Calculated properties

Q: What does DFT (r2SCAN) give for CaHg2 in P6/mmm?
A: The formation enthalpy is -0.53 eV/atom.
In the lab, CaHg2 (phase not stated) shows a formation enthalpy of -169 kJ/mol (298 K, Knudsen effusion mass spectrometry).

Q: What does DFT (r2SCAN) give for TiAl9 in Cmmm?
A: The formation enthalpy is -0.15 eV/atom.

Q: What does DFT (r2SCAN) give for Al3C5Hf3 in R3m?
A: The formation enthalpy is -0.68 eV/atom.

Q: What does DFT (r2SCAN) give for Al2Co4MnSc in P4/mmm?
A: The formation enthalpy is -0.37 eV/atom.